Simulation summary

According to B3LYP-D4/C-PCM with no outer waters, aqueous-phase [Sn(H3SiO4)2(OH)2(H2O)2] (octahedral, singlet, ligand bound by 2 O, protonated at O ×6; ligand, in any protonation state: silicate) has a shortest Sn–O(ligand) bond length of 2.026 angstrom, a d_max(Sn–O_L) of 2.034 angstrom, a shortest Sn–OH bond length of 2.007 angstrom, a longest Sn–O(hydroxo) distance of 2.032 angstrom, a shortest Sn–OH2 bond length of 2.249 angstrom and a longest Sn–OH2 bond length of 2.256 angstrom.

According to HSE06 hybrid DFT, a silver-for-hafnium substitution in monoclinic hafnium dioxide [P2_1/c] (charge -2, spin 1/2, about C1 symmetry, nucleus: O with 3 Hf at 2.08 to 2.20 Å and 1 Ag at 2.13 Å, 2.13 Å from the atom with the most spin) has an isotropic hyperfine interaction with the oxygen-17 nucleus of -38.1 MHz, an A_dip(¹⁷O) (A∥ = A_iso + 2A_dip) of -12.8 MHz, a nuclear quadrupole coupling constant of ¹⁷O of -1.31 MHz, an asymmetry parameter η of 0.22, a spin-up minus spin-down electron count in the atom's Voronoi cell of 0.072 electrons and a net s-electron spin within the atom's projector augmented-wave sphere of 0.005 electrons.

At the DD-PBE0 on HSE06 geometries level, a zirconium-for-lanthanum substitution complexed with a hydrogen interstitial in A-type lanthanum(III) oxide (charge +1, spin 1/2, about C1 symmetry, nucleus: La with 7 O at 2.33 to 2.87 Å and 1 H at 2.69 Å, 2.69 Å from the atom with the most spin) (remark: this charge is never the stable one) shows a spin-up minus spin-down electron count in the atom's Voronoi cell of 0.032 electrons.

According to r2SCAN meta-GGA, an O atom (bonded to 3 Ga; 3.16 Å from the defect) at an O vacancy (charge 0; the missing O was bonded to 3 Ga; nearest metals Ga at 1.5 Å, Ga at 1.5 Å, Ga at 3.4 Å, Ga at 3.7 Å and Ga at 3.7 Å) in amorphous InGaO_x (In/Ga = 1/5) (remark: such values missed their lab check; a learned potential made the glass; includes a lasting rearrangement of the glass) has a ¹⁷O quadrupole coupling C_Q (eQV_zz/h) of 6.60 MHz and an electric field gradient asymmetry parameter of 0.29.

According to harmonic transition-state theory on rev-vdW-DF2, the reaction MoCp(CO)2(NO)* → Mo(CO)2(NO)* + (Cp)* on Mo(321) precovered with 10.8 O per nm² (1.67 nm² cell) (remark: this method missed its lab check on clean surfaces' barriers; the surface itself rearranges; the layer rearranges into a higher form than its reference, and a lower one may exist; only an estimate, as no saddle converged; may be too fast, as any rise to the separated fragments isn't counted) has a log10 k_f(200 °C) in s⁻¹ of -13.3, a log10 k_f(300 °C) in s⁻¹ of -8.6, a log10 k_f(400 °C) in s⁻¹ of -5.2 and a base-10 logarithm of the reaction probability per incident gas molecule at 300 °C, if not blocked by the layer of -3.1.

At the LAK on r2SCAN geometries level, C-doped GaSb (F-43m, 5.5×10²⁰ cm⁻³, 3.12% of Sb sites substituted) (periodic array of neutral dopants, at the undoped r2SCAN+rVV10 lattice, no spin-orbit coupling) (remark: not checked against measurements) shows a change in VBM energy due to doping, with the host atom cores as reference of 0.014 eV, an unfolded weight at the valence band edge E_v of 96 % and an atom-projected weight of C at the valence band edge E_V of 1.1 %.

According to r2SCAN+rVV10, a cluster of 2 Nb atoms on α-cristobalite SiO2(101) terminated by 2.4 OSi(CH3)3 and 2.4 OH groups per square nanometer (unreacted with the surface) (remark: this method missed its lab check; may include a change of the surface itself; an atom lies within the surface; rests on an intact structure that is metastable against reacting with the surface; the flat form isn't level) has an energy change on going from the flat-lying to the heaped or upright form of 0.31 eV.

At the DD-PBE0 on HSE06 geometries level, a zinc-for-aluminum substitution complexed with the nitrogen vacancy in aluminum nitride (charge -1, spin 1/2, about Cs symmetry) shows a total spin-up minus spin-down population of the Al atoms of 0.63 electrons, a total spin-up minus spin-down population of the N atoms of 0.29 electrons and a total spin-up minus spin-down population of the Zn atoms of 0.08 electrons.

According to PBEsol + harmonic transition-state theory on rescaled r2SCAN geometries and vibrations, a single Cl atom inserted into amorphous Ti42C17N41 (mean over cells, no tunneling) (remark: not checked against measurements; the glass itself settled at a saddle, which makes this unsure; mostly host atoms move at a saddle, so the prefactor is poor; a site's energy may be too low, if the glass itself settled; a most stable site has a host atom moved to another place, and a lower one may have been missed; an unconverged hop may be higher; leaves out a cell with no converged saddle; for H in metallic glasses such barriers are mostly above the measured ones; a learned potential made the glass; may be off by several orders of magnitude) has a log10 diff. coeff. (m²/s) at 25 °C of -76.2, a log10 diff. coeff. (m²/s) at 100 °C of -62.3 and a log10 diff. coeff. (m²/s) at 400 °C of -37.8.

At the DD-r2SCAN level, a cadmium-for-zirconium substitution in monoclinic zirconium oxide [P2_1/c] (net spin 1 μB at charge +1 and 0 μB at charge 0) (remark: the same atoms are lower as another defect; the host also self-traps holes; such values missed their lab check) shows a vertical valence-band-to-defect transition energy, initial charge +1 of 2.44 eV.

At the ωB97M-V/C-PCM//B3LYP-D4 level, peracetic acid oxidation of the Si–H bond of the Si model cluster SiH(SiH3)(OH)–H in aqueous solution (3 further explicit waters, etchant at 1 mol/L, multistep oxidation) (remark: this method missed its lab check) shows a Gibbs energy change ΔG for forming the prereaction complex from the separated reactants at 25 °C of 25.5 kJ/mol, a ΔG for forming the first intermediate, an adduct, from the separate reactants at 25 °C of 81.2 kJ/mol, a ΔG‡ of TS2 (2 H transfers) measured from the separated reactants at 25 °C of 87.8 kJ/mol, a ΔG(separated reactants → adduct Int2) at 25 °C of 29.1 kJ/mol, a Gibbs energy of the third transition state relative to the separated reactants (H-O forms, Si-H breaks, O-O breaks and 3 H transfers, 25 °C) of 106.0 kJ/mol and a Gibbs free energy of the product complex relative to the separated reactants at 25 °C of -423.3 kJ/mol.

At the r2SCAN+rVV10//rev-vdW-DF2 level, AlH2Br adsorbate on D0₂₃-type ZrAl3(110), Al termination (remark: the same calculation in rev-vdW-DF2 missed its lab check on binding energies) shows a Gibbs adsorption energy within the harmonic approximation at 200 °C and 10 Pa of -1.13 eV, a Gibbs adsorption energy within the harmonic approximation at 300 °C and 10 Pa of -0.87 eV and a Gibbs adsorption energy within the harmonic approximation at 400 °C and 10 Pa of -0.61 eV.

At the HISS level, a rhenium-for-magnesium substitution in magnesia (net spin 1 μB at charge 0 and 0 μB at charge -1) shows a generalized coordinate change ΔQ, charge states 0/-1 of 1.13 amu^½ Å and a largest shift in atomic position between the relaxed 0 and -1 charge states of 0.09 angstrom.

According to optB88-vdW//rev-vdW-DF2, OH on the Al/Co-terminated (110) surface of CoAl at an initial AlCl coverage of 6.6 nm⁻² (0.91 nm² cell) (remark: the same calculation in rev-vdW-DF2 missed its lab check on clean surfaces) has an E_f (vs. H2O(g), H2(g)) of -0.76 eV and an adsorption energy difference from the bare surface (positive if weaker) of 0.16 eV.

At the r2SCAN+rVV10 level, C_1 on clean RuAl(110) (remark: not checked against measurements; the program warned about an electronic state; the slab's magnetism may be an artefact) shows an adatom adsorption energy E_ads (gas-phase atom as zero, negative if bound) of -7.532 eV.

According to HSE06 on r2SCAN geometries, Al_Si at the Si core of the Frank partial bounding an intrinsic stacking fault in silicon carbide [P6_3mc] (4H polytype, Burgers vector 1/4[0001], line along ⟨11-20⟩, fault plane (0001), lowest core structure found, one defect per 12.3 Å of line) (remark: the same calculation in r2SCAN missed its lab check in Si; the clean core has a lower form, which was corrected for) has a defect–dislocation interaction energy, attraction counted as positive, Fermi energy 0.59 eV above the valence band edge of 2.56 eV and a defect–dislocation interaction energy, attraction counted as positive, Fermi energy 2.27 eV above the valence band edge of 0.68 eV.

According to r2SCAN meta-GGA, an O atom (bonded to 3 In and 1 Zn; to 4 In without the defect; 3.22 Å from the defect) at an O vacancy (charge +2; the missing O was bonded to 1 In and 2 Zn; nearest metals Zn at 2.0 Å, In at 2.2 Å, Zn at 2.4 Å, Ga at 2.7 Å and Ga at 2.7 Å) in amorphous InGaZnO4 (remark: not checked against measurements; a learned potential made the glass; without the cell's charged background, about 0.2 eV higher per unit of positive charge; with the core hole its sign may differ) has an initial-state O 1s core-level shift (CLS) from the mean O binding energy in the defect-free film of 0.25 eV and an initial-state O 1s core-level binding energy shift relative to the same atom in the defect-free structure of 0.25 eV.

At the B3LYP-D4/C-PCM level, the first-order saddle point in the aqueous H3O⁺ acid hydrolysis of the Ti-O bond of the Ti(OH)3-OTi(OH)3 cluster modelling TiO2 (3 further explicit waters, etchant at 1 mol/L, hydrolysis; at this point: Ti-O breaks) shows a magnitude of the imaginary frequency ν‡ of 44 1/cm.

According to rev-vdW-DF2, the reaction TiCpCl3* → Ti(cyclo[CCHCHCHCH])Cl3* + H* on Al-terminated Al3Ti(110) precovered with 17.1 H per nm² (1.4 nm² cell) (remark: this method missed its lab check on clean surfaces' barriers; the surface itself rearranges; the layer rearranges into a higher form than its reference, and a lower one may exist; the search may have missed a lower arrangement of the layer; any barrier to entering the layer is left out) has an E_TS − E(gas-phase reactant) of 0.11 eV.

At the HSE06 hybrid DFT level, an arsenic-for-nitrogen substitution complexed with a calcium-for-gallium substitution in gallium(III) nitride (in its lowest form at each charge) (remark: not checked against measurements) shows an algebraically smallest eigenvalue of P_ij, the elastic dipole tensor, in the +2 charge state with E_F at the valence-band edge (positive if the crystal expands) of 21.7 eV, an intermediate principal double-force moment of the defect (elastic dipole, positive = expansive), charge +2, Fermi level at the top of the valence band of 30.4 eV and a maximum principal elastic dipole, charge +2, E_F − E_VBM = 0 (positive for expansion) of 42.4 eV.

At the ωB97M-V/SMD//B3LYP-D4 level, F⁻-induced Si–Si bond scission in the silicon model cluster Si(SiH3)F2–SiH3 in water (2 further explicit waters, etchant at 1 mol/L, associative path) (remark: this method missed its lab check) shows a Gibbs energy of activation at 25 °C taken as the largest increase from the reactants or any preceding minimum of 58.0 kJ/mol, a log10 k (Eyring, per bond, k in s⁻¹, 25 °C, 1 M etchant) of 2.6 and a log_10 of the per-bond second-order Eyring rate constant (M⁻¹ s⁻¹) at 25 °C in the dilute limit of 7.7.

According to DFT (PBEsol), (In, Li) co-doped anatase TiO2 (1 In_Ti + 1 Li_i in 16 f.u.) (lowest arrangement found, stress-free, space group P1, the ideal anatase cell's axes a ≤ b) (remark: the same calculation in r2SCAN+rVV10 missed its lab check; functionals give different space groups; the cell is polar, so this may be a frozen ferroelectric's response) has a soft TO mode frequency for E ∥ a of 112 1/cm, a b-axis soft-mode frequency of 60 1/cm, a soft phonon frequency for polarization along c of 301 1/cm, a soft-mode share of the a-axis lattice permittivity of 0.13, a fractional soft-mode contribution to ε_ion along b of 0.15 and a fractional soft-mode contribution to ε_ion along c of 0.14.

According to r2SCAN+rVV10, the reaction C(CH3)3* → H* + CH2C(CH3)2(g) (β-hydride elimination; the group's β H atom goes to the In atom that bore the alkyl) at two bonded surface atoms (In-C(CH3)3 and bare P) on otherwise clean 2×2 reconstruction of the InP(111)A face (1.80 nm² cell) (remark: not checked against measurements) has a net reaction energy to the desorbed, separated products of 1.25 eV, a reaction energy to the adsorbed products, before desorption of 0.52 eV and a ΔE_des of the gaseous product of 0.74 eV.

According to B2GP-PLYP-D3(BJ)//ωB97X-D3(BJ), the gas-phase ion-pair formation e⁻ + TiH(iPr)3 → TiH(iPr)2⁺ + iPr⁻ + e⁻ (remark: not checked against measurements) has a thermochemical threshold E_th(0 K) of 8.27 eV.

At the DD-r2SCAN level, a hafnium-for-aluminum substitution complexed with the aluminum vacancy in theta-aluminium oxide (in its lowest form at each charge) (remark: the supercell may bias an open shell's anisotropy; not checked against measurements) shows a dΔE_f/dε for (001) in-plane biaxial strain (positive in tension), q = -1, ε_F = 0 at the VBM of 4 meV/% and a strain derivative of the defect formation energy under uniaxial tension along [100], charge state -1, Fermi level at the VBM of -90 meV/%.

According to HISS, an O vacancy with 2 N in place of 2 O beside it near the interface of amorphous Al2O3 on β-Ga2O3(-201) (1.1 Å into the amorphous Al2O3 from interface 1) (remark: one site in one model; a metastable level in HSE06; the glass itself may hold the carrier; involves a charge at which two N have bonded as N2 or its anion; the defect moves or rebonds away from this site; includes a wider rearrangement of the stack; the same calculation in HSE06 missed its lab check) has a (+3/+2) defect level above E_V of β-Ga2O3 of 0.93 eV.

According to r2SCAN meta-GGA, vacancy-mediated potassium diffusion in tantalum mononitride [P-62m] (on Ta's site, paired with a vacancy of Ta) (remark: not checked against measurements; activation energies built on it missed their lab check) has an in-plane migration barrier, (001) plane of 5.34 eV, an upper bound on the 3D migration barrier of 6.72 eV and an energy of the highest solute–vacancy exchange transition state above the lowest-energy solute–vacancy pair of 1.81 eV.

According to HISS, an yttrium-for-zirconium substitution complexed with a hydrogen interstitial in ordered Hf0.5Zr0.5O2 [Pc] (net spin 1 μB at charge +1 and 0 μB at charge 0, in a metastable form at charge 0) (remark: the same atoms are lower as another defect; the host itself traps this carrier about as well; this method missed its lab check) has an ε(+1/0) − E_v of 0.98 eV and a donor ionization energy (+1/0) of 5.51 eV.

At the r2SCAN meta-GGA level, non-centrosymmetric orthorhombic Pca21 Hf0.5Zr0.5O2 co-substituted with N on 1.56% of the anion positions and F on 1.56% of the anion positions (stress-free, one quasi-random Hf16Zr16O62NF cell, uniform polarization reversal through the tetragonal structure) (remark: the same calculation in r2SCAN+rVV10 missed its lab check; real films switch at far lower fields) shows a forward intrinsic coercive field (maximum-slope estimate from the switching path) of 15.0 MV/cm and an intrinsic coercive field from the maximum slope of the switching path, backward of 13.8 MV/cm.

At the rev-vdW-DF2 level, an ordered monolayer of the amine C10H6F17N (R-NH2 → RNH2*, R = 1H,1H,2H,2H-perfluorodecyl) on bare Pd(111) surface (2.54 molecules per nm², 1 per cell) (remark: r2SCAN+rVV10's magnetism here may be an artefact) shows a number of gauche defects in the tails of 0 per cell, an average number of bonds formed with the substrate of 1 per molecule and a bond distance between the adsorbate N and the surface Pd of 2.14 angstrom.

According to r2SCAN+rVV10, Si(OEt)4 adsorbed on bare β-Si3N4(0001) (coverage 0.67 per nm², intact) (remark: partly dissociated, with a bond stretched by over 18%; the surface is metastable, as it has a lower form) has a shortest adsorbate–surface Si–N distance of 1.75 angstrom, a shortest adsorbate–surface O–Si distance of 1.65 angstrom, a largest Δr(Si–O) upon adsorption of 0.362 angstrom, a largest Δr(C–O) upon adsorption of 0.066 angstrom and a largest Δr(C–H) upon adsorption of 0.033 angstrom.

According to r2SCAN meta-GGA, an O atom (bonded to 2 In and 2 Zn; 3.13 Å from the defect) at interstitial H (charge -1; as H on metal; nearest metals Zn at 1.6 Å, Zn at 1.7 Å, In at 2.8 Å, Zn at 2.8 Å and Zn at 3.3 Å) in amorphous InZnO_x (In/Zn = 1/2) (remark: such values missed their lab check; a learned potential made the glass; usually not the lowest form at this charge) has a ¹⁷O quadrupole coupling C_Q (eQV_zz/h) of 2.48 MHz and an electric field gradient asymmetry parameter of 0.76.